DFT results

Within r2SCAN+rVV10, CsGeH3 [P2_1/m, #11] is found to have a magnetic moment of 0.0 μB per atom. Within r2SCAN, NbVO5 [Pnma] is found to have a magnetic moment of 0.0 μB per atom. Mg4HgZn3Te8 [P-4, #81] was studied in r2SCAN+rVV10, where its magnetic moment equals 0.0 μB per atom. LiAlSiS4 [C222_1, #20] was studied in r2SCAN+rVV10, where its magnetic moment equals 0.0 μB per atom. Within r2SCAN, Ca2ScN2 [P-3m1, #164] is found to have a magnetic moment of 0.0 μB per atom. SbSe [Cmce, #64] was studied in r2SCAN+rVV10, where its magnetic moment equals 0.0 μB per atom. ZnMn3O7 [R-3, #148] was studied in r2SCAN (remark: the magnetic order is undecided), where its magnetic moment equals 0.8 μB per atom. Within r2SCAN, LuCu2Zn2P3 [R-3m, #166] is found to have a magnetic moment of 0.0 μB per atom. LaRh3O6 [Cmmm, #65] was studied in r2SCAN, where its magnetic moment equals 0.0 μB per atom. SrSnBi2 [P4/mmm] was studied in r2SCAN, where its magnetic moment equals 0.0 μB per atom. KBa3O2 [Pmmn, #59] was studied in r2SCAN, where its magnetic moment equals 0.0 μB per atom. Within r2SCANh, Ba2AgO4 [I4/mmm, #139] is found to have a magnetic moment of 0.0 μB per atom. Ru9Pd7As48 [R-3] was studied in r2SCAN, where its magnetic moment equals 0.0 μB per atom. Ti5FeOs2O [P4/mmm] was studied in r2SCAN (remark: the magnetic order is undecided), where its magnetic moment equals 0.0 μB per atom. Within r2SCAN, HgSi4C4 [P3m1, #156] is found to have a magnetic moment of 0.0 μB per atom. Y4ZrRuRhN [Cc, #9] was studied in r2SCAN, where its magnetic moment equals 0.0 μB per atom.